r²SCAN+rVV10 gives polar orthorhombic (Pca21) ZrO2 with Sr on 6.25% of the cation sites and compensating vacancies on 3.12% of the O sites (clamped to the polar phase's (111) plane at +2% biaxial strain, in its own lowest orientation, one quasi-random Zr30Sr2O62 cell) (remark: the best-oriented polar phase is strongly distorted) an average QTAIM atomic charge of Sr of 1.60 e, an average QTAIM atomic charge of Zr of 2.68 e and an average QTAIM atomic charge of O of -1.35 e.